Simulation summary

| Formula | Symmetry | Case | Theory | Remark | Ionisation energy [eV] |
|---|---|---|---|---|---|
| chalcopyrite ZnSiP2 | I-42d | (110)-oriented surface, 9.6 Å film | HSE06@PBE | - | 6.06 |
| alpha-quartz GeO2 | P3221 | (0001) surface, 5.8 Å film | DFT-LDA | - | 8.31 |
| LiAgCl2 | P4/mmm | (110)-oriented surface, 8.0 Å film | HSE06@PBE | - | 5.99 |
| Pb3SnO4 | Pm | isolated sheet, 2 layers | PBE0@PBE | doubtful | 6.03 |
| ordered In0.75Al0.25P | P3m1 | (11-20)-oriented surface, 6.1 Å film | DFT (PBEsol) | - | 5.56 |
| WSSe | P-3m1 | isolated sheet, 4 layers | DFT-LDA | - | 4.77 |
| beta-Ga2O3 | C2/m | (100)-oriented surface, 17.9 Å film | DFT-LDA | - | 7.29 |
| ordered Sn0.75Ge0.25SSe | P3m1 | isolated sheet, 1 layer | HSE06@PBE | doubtful | 6.66 |
| Mg2SnSiN4 | I-4 | (100) surface, 11.8 Å film | DFT (PBEsol) | - | 5.26 |
| 2H-AlP | - | (11-20)-oriented surface, 7.7 Å film | HSE06@PBE | - | 6.34 |
| Si | Ia-3 | (110) surface, 14.1 Å film, hydrogen-capped | HSE06 hybrid DFT | - | 4.56 |
| Ag2GeS3 | Cmc21 | (100) surface, 17.5 Å film | HSE06@PBE | - | 6.32 |